* C18H14O2Se2 (P-1), (010) biaxial strain, ε = +0.75%: r2SCAN+D3(BJ) maximum first-shell bond length around carbon 1.418 Å, out-of-plane strain normal to (010) -0.148 %
* carbon tetrafluoride phase II, (001) biaxial strain, ε = +0.5%: HSE06+D3 maximum first-shell bond length around carbon 1.326 Å, out-of-plane strain normal to (001) -0.303 %
* Zr5NbC5 (C2/m), -0.75% uniaxial deformation along [001]: r2SCAN maximum first-shell bond length around carbon 2.355 Å, strain averaged over the two transverse directions 0.160 %
* Ge3Si2C (Cm), (001) biaxial strain, ε = -1%: r2SCAN maximum first-shell bond length around carbon 2.040 Å, out-of-plane strain normal to (001) 0.567 %
* Mn2C (Pnnm): PBEsol maximum first-shell bond length around carbon 1.930 Å
* magnesium sesquicarbide (Pnnm), at 12 GPa: HSE06 maximum first-shell bond length around carbon 1.308 Å, relative change in volume ΔV/V0 -9.782 %
* C7H13ClN2O5 (P21/c), shear strain of +1.2% between the [001] and [010] directions: rVV10 (remark: doubtful: the cell may not be fully relaxed) maximum first-shell bond length around carbon 1.160 Å
* dicobalt carbide (Pnnm), -1.6% uniaxial deformation along [001]: r2SCAN maximum first-shell bond length around carbon 1.892 Å, strain averaged over the two transverse directions 0.522 %
* C4H4FN3O (P21/c), at 6 GPa: HSE06+D3 maximum first-shell bond length around carbon 1.409 Å, relative change in volume ΔV/V0 -18.55 %
* C9H8BrNO (P-1), at 4 GPa: r2SCAN+D3(BJ) maximum first-shell bond length around carbon 1.495 Å, relative change in volume ΔV/V0 -15.32 %
* C5H5NO3S (P21/c), at 4 GPa: r2SCAN+D3(BJ) maximum first-shell bond length around carbon 1.382 Å, relative change in volume ΔV/V0 -12.41 %
* C23H11F5O2S2 (P-1), at 1 GPa: rVV10 maximum first-shell bond length around carbon 1.528 Å, relative change in volume ΔV/V0 -5.475 %
* C17H15NO4 (P1): rVV10 (remark: doubtful: the result may have an error that comes from the set-up or the analysis) maximum first-shell bond length around carbon 1.518 Å
* C6H2Cl2O4 (P21/c), (001) biaxial strain, ε = +1%: HSE06+D3 maximum first-shell bond length around carbon 1.504 Å, out-of-plane strain normal to (001) -1.504 %
* C14H6Br2O2 (P-1), at 6 GPa: rVV10 maximum first-shell bond length around carbon 1.467 Å, relative change in volume ΔV/V0 -17.35 %
* CSi4 (Imm2), (001) biaxial strain, ε = +3%: r2SCAN maximum first-shell bond length around carbon 2.068 Å, out-of-plane strain normal to (001) -2.125 %